Relaxed structures from a DFT study of MgZnO2 (Pmc21) with Cl on 6.25% of the O sites (2.6×10²¹ cm⁻³); ordered alloy, periodic array of neutral dopants, site beside 2 Mg and 2 Zn, at the undoped r2SCAN lattice

They can include metastable forms, forms that only their symmetry keeps from distorting, and reference structures, such as a clean host or a free molecule. Many lattices were held, and may come from another functional.

A doped cell (1 Cl, 8 Mg, 15 O and 8 Zn atoms), relaxed in r2SCAN on the undoped crystal's lattice:
32
Lattice="0 -5.614 5.1527 0 5.614 5.1527 -6.5291 0 -5.1527" pbc="T T T"
O -4.892 -1.849 -1.984
Zn -4.921 -1.827 -0.006
Mg -3.305 0.942 -0.005
Zn -4.834 3.722 -0.004
O -4.895 -3.769 0.483
O -1.634 1.845 0.483
O -3.286 -0.905 0.615
O -4.852 1.889 0.689
Zn -4.622 -3.577 2.387
Mg 0 -1.249 2.388
Zn -1.907 2.037 2.387
Mg -3.236 -0.92 2.567
Mg -3.293 4.694 2.567
Zn -1.699 -3.734 2.685
Zn -4.83 1.88 2.685
O -3.296 -4.708 3.205
O -4.831 -1.844 3.177
O -1.637 -1.849 3.168
O -3.233 0.906 3.205
O -1.698 3.77 3.177
Cl 0 0.954 3.303
Mg 0 -4.674 5.055
Zn -1.608 -1.827 5.146
Mg -3.224 0.942 5.148
Zn -1.695 3.722 5.148
O 0 4.678 5.634
O -3.243 -0.905 5.768
Mg 0 0.945 5.792
O -1.677 1.889 5.841
O 0 -0.983 5.886
Mg 0 -1.056 7.844
O 0 0.89 8.191

A doped cell (1 Cl, 8 Mg, 15 O and 8 Zn atoms), relaxed in r2SCAN on the undoped crystal's lattice:
32
Lattice="0 -5.614 5.1527 0 5.614 5.1527 -6.5291 0 -5.1527" pbc="T T T"
O -4.897 -1.822 -2.079
Zn -4.897 1.852 -2.057
Zn -4.897 -1.482 -0.179
Mg -3.245 0.977 0.11
Zn -4.897 3.813 0.072
O -4.897 1.887 0.545
O -3.241 -0.902 0.607
O -1.616 1.865 0.6
Cl -4.897 -3.708 0.661
Zn -1.675 -3.735 2.571
Mg -6.515 -0.997 2.55
Mg -3.278 -0.997 2.55
Mg -0.041 -0.935 2.56
Zn -4.897 1.884 2.56
Zn -1.589 1.879 2.571
Mg -3.224 4.679 2.56
O -3.257 0.897 3.078
O -1.645 -1.862 3.155
O -4.897 -1.832 3.222
O -1.62 3.752 3.155
O -3.226 -4.728 3.291
O -0.038 0.886 3.291
Mg -0.257 -4.828 4.977
Mg -3.007 0.786 4.977
Zn -1.606 -1.904 5.127
Zn -1.658 3.71 5.127
Mg -0.019 0.977 5.263
O -3.219 -0.939 5.761
O -0.023 -0.902 5.759
O -1.648 1.865 5.753
O -0.046 4.675 5.761
O -0.008 0.897 8.23
